Calculated properties

a-InGaZnO4 (low density, 5.24 g/cc), O atom (neighbours Ga at 1.83 Å (which has 4 O), Zn at 1.93 Å (4 O), Zn at 1.95 Å (4 O)), undefected host, quenched structure no. 8 | HSE06 ΔSCF on r2SCAN geometries (remark: not checked against measurements; a learned potential made the glass) | core-level O 1s binding-energy shift (relative to its element's mean in the defect-free film): 0.04 eV